DFT results

Q: What does r²SCAN+rVV10 give for InSeY2 in #166?
A: The energy of formation is -1.31 eV/atom.

Task: estimate the r²SCAN+rVV10 result for Hg2Se4Sn in #82.
Answer: density 7.04 g/cm³, energy above competing phases 12 meV/atom and cohesive energy 2.55 eV/atom
In experiments on Hg2Se4Sn (I-4), the density is 7.13 g/cm³ (thiogallate (defect chalcopyrite), calculated from lattice parameters, X-ray).

Q: What does r²SCAN give for Ag32WY31 in #229?
A: The volume is 23.5 Å³/atom.

Task: estimate the HSE result for Cu2S2SiTe2Zn in #5.
Answer: energy of formation -0.45 eV/atom

Q: What does HSE give for Ba2O9V3 in #4?
A: The energy of formation is -2.84 eV/atom.

Task: estimate the r²SCAN+U result for a neutral O vacancy in MgNiO4Si in #62 (O-rich conditions).
Answer: defect formation energy 6.04 eV

Task: estimate the r²SCANh result for Mg16In8AsP7N32 in Cm.
Answer: energy of formation -0.83 eV/atom

Q: What does GGA-PBEsol give for a (121)-oriented orthorhombic perovskite GaHoO3 surface (remark: 4f levels left out)?
A: The ionization energy is 6.41 eV.

Task: estimate the r²SCAN+rVV10 result for In3Sb3Tb10 in #189.
Answer: elongation of the equilibrium shape 1, flatness of the equilibrium shape 1.16, share of the equilibrium shape on its main form of face 28 %, mean surface energy of the equilibrium shape 1.24 J/m², formation energy of a 5 nm particle -0.582 eV per atom and sphericity of the equilibrium shape 0.97

Task: estimate the r²SCAN result for a (211)-oriented O12Sr3Ta4 surface in #229.
Answer: work function 2.81 eV

Q: What does r²SCAN+rVV10 give for Ba2YbTaO6 in Fm-3m?
A: The energy of formation is -3.46 eV/atom.

Q: What does LDA against the same mixture relaxed again give for AlMg8O32Sc15 in #166 (compare: mixture)?
A: The energy in LDA above the mixture of its competing phases is 60 meV per atom.